{"formula": "surface reaction RuCl* + H* → Ru* + HCl* on the Al-terminated RuAl(100) surface", "xc": "RPBE//rev-vdW-DF2", "remark": "this method puts whole depositions too far uphill", "reaction energy with each species adsorbed separately [eV]": 1.88}
{"formula": "bond scission in adsorbed CHCCHC to give 2 CHC* on Ru(0001)", "xc": "r2SCAN+rVV10//rev-vdW-DF2", "remark": "not checked against measurements", "reaction energy with each species adsorbed separately [eV]": -0.11}
{"formula": "W(110) (clean surface)", "case": "reaction AlMe3 → C3H8Al* + H* (by C-H scission; AlMe3 = trimethylaluminium), 1.13 nm² cell", "xc": "optB88-vdW//r2SCAN+rVV10", "remark": "not checked against measurements", "reaction energy to the adsorbed products, relative to the separated reactants [eV]": -2.13}
{"formula": "the gas-phase dissociative electron attachment e⁻ + NH2Br → NHBr⁻ (as loosely held pieces) + H", "xc": "r2SCAN-D4//ωB97X-D3(BJ)", "remark": "not checked against measurements", "minimum energy thermochemically required for the reaction at 0 K [eV]": 2.21}
{"formula": "alpha-GeTe", "sg": "R3m, rhombohedral", "case": "Ni at an interstitial site (Ni_{i}), with the pure elements as reservoirs", "xc": "HSE06 hybrid DFT", "remark": "a lower state may be missing; a hybrid suits this metal reservoir poorly; not checked against measurements", "formation energy (EF = Eg/2) [eV]": 0.56, "defect charge state q (EF at midgap) [e]": 0.00, "E_form at the VBM (q = +1) [eV]": 0.28, "E_form at the VBM (q = 0) [eV]": 0.56}
{"formula": "β-Si3N4", "case": "pair made of a P-on-Si substitution and a P-on-Si substitution (PSi–PSi), in its lowest form at each charge", "xc": "HSE06 hybrid DFT", "remark": "not checked against measurements", "relaxation volume in charge state 0 [Å^3]": -1.5, "dE_f/dε for biaxial strain in the (001) plane, tension positive, q = 0 [meV/%]": -88, "strain derivative of the defect formation energy for uniaxial stress along [100] (tensile strain positive), charge state 0, minimum over defect orientations [meV/%]": -52, "strain sensitivity of the defect formation energy under [100] uniaxial tensile stress, signed maximum over orientations (q = 0) [meV/%]": 13}
{"formula": "the aqueous equilibrium [Cu(H2O)6]²⁺ + C2H2O2S²⁻ ⇌ [Cu(C2H2O2S)(H2O)3] + 3 H2O", "case": "ligand, in any protonation state: thioglycolate", "xc": "r2SCAN-D4/SMD//B3LYP-D4 with no outer waters", "remark": "the same calculation in ωB97M-V/SMD missed its lab check; the method's mean absolute error on like measurements is 8.8 log units", "log₁₀ K_bind (25 °C)": 36.3}
{"formula": "adsorbate-free ZrN(100)", "case": "recoil ejection of N from the surface, kick along the outward normal to the N atom, which has 5 N-Zr bonds to the surface and is outermost, 0.84 nm² cell at 0 K", "xc": "r2SCAN molecular dynamics", "remark": "not checked against measurements", "minimum recoil energy for ejection [eV]": 9.03, "ratio of the threshold recoil energy Tth to the fixed-atom removal energy E_rem": 1.08}